Calculated properties

ZrTaPtGe2 (Cm) by vdW-DF3-opt2 (remark: doubtful: the cell and its end members may not have kept one structure) -> energy relative to the composition-weighted average of Zr₂PtGe₂ and Ta₂PtGe₂ in their C2/m forms 21.89 meV/atom